Computed values

With r2SCAN, we obtain for Zn3Ge5Re4O6N10 [Cm] a bulk modulus of 242 GPa.
Calculations on CuS2O7 [C2/c] with r2SCAN+U+rVV10 yield a bulk modulus of 37 GPa.
Calculations on GeSi8C9 [P31m] with r2SCAN+rVV10 yield a bulk modulus of 226 GPa.
With r2SCAN, we obtain for Er6Cu2Al [Immm] a bulk modulus of 61 GPa.
With r2SCAN+rVV10, we obtain for Y2Mg3ONSe3Br [P21/m] a bulk modulus of 74 GPa.
With r2SCAN, we obtain for Cs₃TiS₃ [Cmce, No. 64] a bulk modulus of 18 GPa.
Calculations on TlAl₇Cr₇GeSb₈O₄₈ [Cmm2, No. 35] with r2SCAN+U yield a bulk modulus of 228 GPa.
With r2SCAN+rVV10, we obtain for Ba₆Ca₂As₂Te₅ [R3̄m, No. 166] a bulk modulus of 35 GPa.
Calculations on ThB₂C₂ [P4/mbm, No. 127] with r2SCAN yield a bulk modulus of 205 GPa.
Calculations on CdSb₂O₆ [P4₂/mnm, No. 136] with r2SCAN yield a bulk modulus of 186 GPa.
Calculations on CaGd₂ThS₆ [Pmn2₁, No. 31] with r2SCAN yield a bulk modulus of 80 GPa.
Calculations on Zn₂Sc₃In₅Sn₂O₁₈ [P1̄, No. 2] with r2SCAN yield a bulk modulus of 150 GPa.
Calculations on KSc2Hf2N5 [R-3m] with r2SCAN yield a bulk modulus of 164 GPa.
With r2SCAN, we obtain for UZr₂C₃ [Immm, No. 71] a bulk modulus of 226 GPa.
Calculations on Ti₄Fe₆CoAl [P3̄m1, No. 164] with r2SCAN yield a bulk modulus of 138 GPa.
Calculations on Ag2BeSiSe2S2 [P1] with r2SCAN+rVV10 yield a bulk modulus of 70 GPa.